We ran GGA-PBE on the neutral N vacancy (next to 1 Ge and 2 Si) in GeSiN<sub>2</sub>O (space group #4) (30-atom cell, from the pure elements) (remark: doubtful: it includes the strain energy of another functional's geometry) and found that its formation enthalpy is 4.22 eV.
When a neutral Sn-on-Ge antisite (site 3 of 3) in SnGe3Si2N8 (space group Pm) (28-atom cell, from the pure elements) is calculated with r²SCAN (remark: doubtful: it includes the strain energy of another functional's geometry), the formation enthalpy is 1.53 eV.
When a neutral S self-interstitial in B1 magnesium sulphide (32-atom cell, Mg-rich) is calculated with MACE-MPA-0 (machine-learned potential), the formation enthalpy is 5.43 eV.
We ran DFT-LDA on a neutral Ga self-interstitial in ordered Ga<sub>0.2</sub>Al<sub>0.8</sub>P (space group #44) (30-atom cell, from the pure elements) (remark: doubtful: it includes the strain energy of another functional's geometry) and found that its formation enthalpy is 3.07 eV.
We ran GGA-PBE on the neutral Ir vacancy in IrCoAl<sub>4</sub> (space group #123) (24-atom cell, from the pure elements) (remark: doubtful: it includes the strain energy of another functional's geometry) and found that its formation enthalpy is 2.69 eV.
We ran MACE-MPA-0 (machine-learned potential) on neutral Sb on the Ag site (3-fold site) in Ag<sub>5</sub>HgSbO<sub>6</sub> (space group #163) (26-atom cell, from the pure elements) and found that its formation enthalpy is -0.55 eV.
We ran MACE-MPA-0 (machine-learned potential) on the neutral O vacancy in rutile-type iridium dioxide (24-atom cell, O-rich) and found that its formation enthalpy is 3.86 eV.
We ran PET-OMat-S (machine-learned potential) on neutral W on the Ge site in WGe<sub>2</sub> (tungsten digermanide) (space group #139) (27-atom cell, W-rich) and found that its formation enthalpy is 1.93 eV.
When a neutral N vacancy (site 4 of 6) in GaAlN2 (space group Cm) (36-atom cell, from the pure elements) is calculated with r²SCAN, the formation enthalpy is 6.50 eV.
When a neutral H interstitial in rock-salt TlBr (space group Fm-3m) (32-atom cell, Br-rich) is calculated with PET-OMat-S (machine-learned potential), the formation enthalpy is 1.79 eV.
When the neutral Mg vacancy (site 2 of 3) in ordered Mg<sub>0.5</sub>Zn<sub>0.5</sub>O (space group #5) (36-atom cell, from the pure elements) is calculated with GGA-PBEsol, the formation enthalpy is 8.24 eV.
We ran SevenNet-0 (machine-learned potential) on a neutral Ge self-interstitial in ordered Ge<sub>0.25</sub>Si<sub>0.75</sub> (space group #146) (24-atom cell, Si-rich) and found that its formation enthalpy is 2.31 eV.